First-principles data

- Si(001)-(2×1) with all other surface sites capped by H, reaction Si2H6(g) → SiH3* + SiH3* (dissociative adsorption) at the two atoms of one dimer (bare Si and bare Si), surface supercell of 2.36 nm²: transition-state theory on RPBE//r2SCAN+rVV10 (remark: r2SCAN+rVV10 missed its lab check on barriers) log10 of the rate of crossing the barrier in s⁻¹ (from the gas at 1 Torr, per free site, 400 °C) -2.9, log10 of the rate of crossing the barrier in s⁻¹ (from the gas at 1 Torr, per free site, 600 °C) -1.7, log10 of the rate of crossing the barrier in s⁻¹ (from the gas at 1 Torr, per free site, 800 °C) -0.8, log10 of the rate of crossing the barrier in s⁻¹ (from the gas at 1 Torr, per free site, 1000 °C) -0.2
- amorphous SiO2 with a surface OH density of 4.1 nm⁻², etch step (*O)Si(OH)3 + H2O(g) → *OH + Si(OH)4(g) (H2O breaking the last Si-O back bond; once the site has reacted with 2 H2O), scission of the 1.63 Å bond at the Si with starting Si-O bonds of 1.61, 1.61, 1.63 and 1.65 Å, in-plane cell area 1.45 nm²: transition-state theory on HSE06-D3(BJ)//r2SCAN+rVV10 with a CCSD(T) cluster correction (remark: r2SCAN+rVV10 missed its lab check on barriers; one patch of a glass that a learned potential made; one site of one small amorphous model; the surface is metastable, as it has a lower form) log10 of the rate of crossing the barrier in s⁻¹ (from the gas at 1 Torr, per free site, 250 °C) -8.8, log10 of the rate of crossing the barrier in s⁻¹ (from the gas at 1 Torr, per free site, 600 °C) -4.4, log10 of the rate constant of crossing the barrier in s⁻¹ (from the adsorbed state, 25 °C) -17.0, log10 of the rate constant of crossing the barrier in s⁻¹ (from the adsorbed state, 250 °C) -4.7, log10 of the rate constant of crossing the barrier in s⁻¹ (from the adsorbed state, 600 °C) 1.8
- Si(001)-(2×1):Cl with a single P atom directly beneath the reaction site, reaction H2(g) + Cl* → H* + HCl(g) (exchange with a surface group; the two bonds swap partners) at a surface Si atom, surface supercell of 2.36 nm²: transition-state theory on HSE06-D3(BJ)//r2SCAN+rVV10 (remark: not checked against measurements; its electronic state is in doubt) log10 of the rate of crossing the barrier in s⁻¹ (from the gas at 1 Torr, per free site, 400 °C) -10.3, log10 of the rate of crossing the barrier in s⁻¹ (from the gas at 1 Torr, per free site, 600 °C) -6.9, log10 of the rate of crossing the barrier in s⁻¹ (from the gas at 1 Torr, per free site, 800 °C) -4.8, log10 of the rate of crossing the barrier in s⁻¹ (from the gas at 1 Torr, per free site, 1000 °C) -3.4
- H-passivated Ge(111), one H per top Ge, reaction Ge-H* + MoO2Cl2 → Ge-MoO2Cl* + HCl (ligand exchange on a hydrogen-ended surface), surface supercell of 1.25 nm²: transition-state theory on r2SCAN+rVV10 (remark: not checked against measurements) log10 of the rate of crossing the barrier in s⁻¹ (from the gas at 1 Torr, per free site, 100 °C) -10.4, log10 of the rate of crossing the barrier in s⁻¹ (from the gas at 1 Torr, per free site, 200 °C) -7.9, log10 of the rate of crossing the barrier in s⁻¹ (from the gas at 1 Torr, per free site, 300 °C) -6.3, log10 of the rate of crossing the barrier in s⁻¹ (from the gas at 1 Torr, per free site, 400 °C) -5.1, log10 of the rate constant of crossing the barrier in s⁻¹ (from the adsorbed state, 100 °C) -2.4, log10 of the rate constant of crossing the barrier in s⁻¹ (from the adsorbed state, 200 °C) 0.8
- clean (11-20) surface of GaN, reaction SiH4(g) → SiH3* + H* (dissociative adsorption; SiH3 goes to the N atom and H to the Ga atom) at two bonded surface atoms (bare Ga and bare N), surface supercell of 1.14 nm²: transition-state theory on r2SCAN+rVV10 (remark: this method missed its lab check on barriers) log10 of the rate of crossing the barrier in s⁻¹ (from the gas at 1 Torr, per free site, 700 °C) 3.1, log10 of the rate of crossing the barrier in s⁻¹ (from the gas at 1 Torr, per free site, 900 °C) 3.0, log10 of the rate of crossing the barrier in s⁻¹ (from the gas at 1 Torr, per free site, 1100 °C) 3.0, log10 of the rate constant of crossing the barrier in s⁻¹ (from the adsorbed state, 700 °C) 10.6, log10 of the rate constant of crossing the barrier in s⁻¹ (from the adsorbed state, 900 °C) 11.0, log10 of the rate constant of crossing the barrier in s⁻¹ (from the adsorbed state, 1100 °C) 11.3
- amorphous Si3N4 with 4.3 NH2 and 4.3 NH per nm², etch step (*N)SiF3 + HCl(g) → *NH + SiClF3(g) (HCl breaking the last Si-N back bond; once the site has reacted with 2 HF), at the Si that starts bonded to F at 1.58, F at 1.58, F at 1.58 and N at 1.67 Å, whose 1.67 Å bond breaks, 1.16 nm² cell: transition-state theory on RPBE//r2SCAN+rVV10 (remark: r2SCAN+rVV10 missed its lab check on barriers; its edge-sharing tetrahedra may be unusually reactive; one patch of a glass that a learned potential made; one site of one small amorphous model; the surface is metastable, as it has a lower form) log10 of the rate of crossing the barrier in s⁻¹ (from the gas at 1 Torr, per free site, 25 °C) -13.5, log10 of the rate of crossing the barrier in s⁻¹ (from the gas at 1 Torr, per free site, 250 °C) -6.9, log10 of the rate of crossing the barrier in s⁻¹ (from the gas at 1 Torr, per free site, 600 °C) -3.4
- uncovered Cu(111) surface, reaction SiH2Cl2 → SiH2Cl* + Cl* (dissociative adsorption), surface supercell of 0.88 nm²: transition-state theory on RPBE//r2SCAN+rVV10 (remark: r2SCAN+rVV10 missed its lab check on barriers) log10 of the rate of crossing the barrier in s⁻¹ (from the gas at 1 Torr, per free site, 100 °C) -13.8, log10 of the rate of crossing the barrier in s⁻¹ (from the gas at 1 Torr, per free site, 200 °C) -10.6, log10 of the rate of crossing the barrier in s⁻¹ (from the gas at 1 Torr, per free site, 300 °C) -8.5, log10 of the rate of crossing the barrier in s⁻¹ (from the gas at 1 Torr, per free site, 400 °C) -7.0
- pristine AlN(10-10), etch step CH2F2(g) → CH2 (on 1 N) + 2 F (each on 1 Al) (CH2F2 breaking its C-F bond), in-plane cell area of 0.93 nm²: transition-state theory on RPBE//r2SCAN+rVV10 (remark: not checked against measurements) log10 of the rate of crossing the barrier in s⁻¹ (from the gas at 1 Torr, per free site, 250 °C) -3.3, log10 of the rate of crossing the barrier in s⁻¹ (from the gas at 1 Torr, per free site, 600 °C) -1.1, log10 of the rate constant of crossing the barrier in s⁻¹ (from the adsorbed state, 25 °C) 2.6